CaKI₃ (Cmcm); r²SCAN+rVV10; net moment: 0.0 μB per atom
BaThIr (Cmcm); r²SCAN+rVV10; net moment: 0.0 μB per atom
Rb2PtI4 (P4/mmm); r²SCAN+rVV10; net moment: 0.0 μB per atom
PtCa₂Ge₃ (Pmm2); r2SCAN; net moment: 0.0 μB per atom
Zr₃Mg₂As₅ (C2/m); r2SCAN; net moment: 0.0 μB per atom
LiLa2Rh2 (Immm); r2SCAN; net moment: 0.0 μB per atom
Be₃Pt₃Ni₂ (P4/mmm); PBE; net moment: 0.0 μB per atom
SnSiS₃ (C2/c); r²SCAN+rVV10; net moment: 0.0 μB per atom
FeCrP₂ (Pmc2₁); r2SCAN; net moment: 0.0 μB per atom
Li₄S₂O₄ (C2); r2SCAN; net moment: 0.0 μB per atom
SnGeO₃ (P2₁/c); HSE06+D3; net moment: 0.0 μB per atom
GaO₂H (P2₁2₁2₁); r2SCAN; net moment: 0.0 μB per atom